Computed values

1. GaAlS3 (C2/m), (100) surface, 7.6 Å film: r²SCAN electron affinity χ 5.36 eV
2. NiCuAl2 (P4/mmm), neutral Cu-on-Al antisite, 32-atom cell, from the pure elements: PW91 (remark: doubtful: it includes the strain energy of another functional's geometry) formation energy E_f 0.43 eV
3. Fe₂P₂S₃Se₃ (Cm), 2D sheet, number of layers: 1: rVV10 E_f -0.12 eV/atom
4. (010) AlNbO₄ surface (Pbcn), 16.9 Å thin film: r²SCAN+D3(BJ) ionisation energy 7.08 eV
5. TiSiC₂ (P3m1): HSE06 calculated energy band gap 1.73 eV
6. (100) TiSiO₄ surface (Cmmm), 6.3 Å thin film: BLYP electron affinity χ 4.42 eV
7. TiGeO₄ (P4̄2₁m), Oᵢ⁰ center, 24-atom supercell: r²SCAN calculated maximum gap around the Fermi energy 2.459 eV, calculated electronic gap between occupied and empty levels 2.459 eV
8. CoAl (C2/m): PBE cell volume per atom 12.1 A^3/atom
9. (010) SnGeN₂ surface (Ima2), 7.7 Å thin film: PET-OMat-S (machine-learned potential) surface energy γ 0.94 J/m²
10. Sn₉Si₇ (Cmm2), B_Si center (site 4 of 4), with 14.3% boron: revPBE DOS within ~0.4 eV of EF 0.152 states/eV per atom
11. PbBiSbO₃S₃ (P1): r²SCAN directional harmonic mean hole mass ⟨1/mh*⟩⁻¹ 1.358 m_e
12. Ga₃AlN₄ (Pm): PBE cell volume per atom 11.5 A^3/atom